Simulation summary

formula, system, method, remark, "Zn 1s binding energy shift without final-state effects, relative to the Zn average in the defect-free film [eV]", "Zn 1s binding energy shift in the initial-state approximation, relative to the same atom without the defect [eV]"
amorphous Ga-Zn oxide (Ga:Zn = 1:2), "Zn atom (bonded to 4 O; 2.84 Å from the defect) at an O vacancy (charge +2; the missing O was bonded to 4 Zn; nearest metals Zn at 2.4 Å, Zn at 2.5 Å, Zn at 2.7 Å, Zn at 2.8 Å and Zn at 3.2 Å)", r²SCAN, "not checked against measurements; a learned potential made the glass; without the cell's charged background, about 0.2 eV higher per unit of positive charge; with the core hole its sign may differ", 0.12, 0.34
a-In-Zn-O (cation ratio In:Zn = 1:5), "Zn atom (bonded to 4 O; 2.90 Å from the defect) at interstitial H (charge -1; as a hydroxyl; nearest metals Zn at 2.3 Å, Zn at 2.3 Å, Zn at 2.6 Å, In at 2.6 Å and In at 2.6 Å)", r²SCAN, "not checked against measurements; a learned potential made the glass; metals trap two of the electrons, and in HSE06 such forms are almost never as stable as charge +1; without the cell's charged background, about 0.2 eV higher per unit of positive charge; with the core hole its sign may differ", 0.19, 0.22
amorphous In-Ga-Zn oxide (In:Ga:Zn = 10:1:1), "Zn atom (bonded to 4 O and 1 H; to 4 O without the defect; 1.87 Å from the defect) at an O vacancy holding two H (charge +2; as one H on metal and a hydroxyl; the missing O was bonded to 2 Ga and 1 Zn; nearest metals Ga at 1.8 Å, Zn at 1.9 Å, Ga at 2.8 Å, Ga at 3.2 Å and In at 3.5 Å)", r²SCAN, "not checked against measurements; a learned potential made the glass; without the cell's charged background, about 0.2 eV higher per unit of positive charge; with the core hole its sign may differ", 0.68, 0.62
a-Ga-Zn-O (cation ratio Ga:Zn = 1:5), "Zn atom (neighbours O at 1.90, 1.92, 2.00 and 2.19 Å; nearest metal Ga at 3.06 Å; 2.63 Å from the defect) at interstitial H (charge +1; as a hydroxyl; nearest metals Zn at 2.4 Å, Ga at 2.5 Å, Zn at 2.6 Å, Ga at 2.6 Å and Zn at 2.8 Å)", r²SCAN, "not checked against measurements; a learned potential made the glass; without the cell's charged background, about 0.2 eV higher per unit of positive charge; with the core hole its sign may differ", 0.40, 0.57
amorphous 3:2:1 indium-gallium-zinc oxide, "Zn atom (bonded to 4 O; 2.52 Å from the defect) at interstitial H (charge +1; as a hydroxyl; nearest metals Zn at 2.4 Å, Ga at 2.5 Å, Zn at 2.5 Å, In at 2.9 Å and In at 3.1 Å)", r²SCAN, "not checked against measurements; a learned potential made the glass; without the cell's charged background, about 0.2 eV higher per unit of positive charge; with the core hole its sign may differ", -0.17, 0.02
amorphous Ga-Zn oxide (Ga:Zn = 1:1), "Zn atom (bonded to 4 O; 3.24 Å from the defect) at an O vacancy holding one H (charge -1; as H on metal; the missing O was bonded to 1 Ga and 3 Zn; nearest metals Ga at 1.8 Å, Zn at 2.6 Å, Zn at 2.6 Å, Zn at 2.7 Å and Ga at 2.8 Å)", r²SCAN, "not checked against measurements; a learned potential made the glass; metals trap two of the electrons; includes a lasting rearrangement of the glass; without the cell's charged background, about 0.2 eV higher per unit of positive charge; with the core hole its sign may differ", -0.19, 0.15
a-In-Zn-O (cation ratio In:Zn = 1:2), "Zn atom (bonded to 4 O; 3.48 Å from the defect) at an O vacancy holding one H (charge -1; as H on metal; the missing O was bonded to 4 Zn; nearest metals Zn at 1.6 Å, Zn at 1.6 Å, Zn at 1.8 Å, Zn at 2.1 Å and Zn at 3.3 Å)", r²SCAN, "not checked against measurements; a learned potential made the glass; it may ionize in a larger cell; metals trap two of the electrons, and in HSE06 such forms are almost never as stable as charge +1; without the cell's charged background, about 0.2 eV higher per unit of positive charge; with the core hole its sign may differ", 0.29, -0.09
amorphous 3:1:1 indium-gallium-zinc oxide, "Zn atom (bonded to 4 O; 3.77 Å from the defect) at an O vacancy holding two H (charge +2; as one H on metal and a hydroxyl; the missing O was bonded to 1 In and 2 Ga; nearest metals Ga at 1.9 Å, Ga at 2.2 Å, In at 2.8 Å, In at 3.4 Å and In at 3.5 Å)", r²SCAN, "not checked against measurements; a learned potential made the glass; without the cell's charged background, about 0.2 eV higher per unit of positive charge; with the core hole its sign may differ", -0.20, 0.05